AuCuGa₂O₄ [P-6m2, hexagonal], at 8 GPa; DFT (PBEsol) (remark: without LO-TO splitting); ω_max(Γ) 768 1/cm
CaHOF [R3m, rhombohedral], +1.6% biaxial strain in the (0001) plane, other dimensions held; DFT (PBEsol) (remark: without LO-TO splitting); ω_max(Γ) 3454 1/cm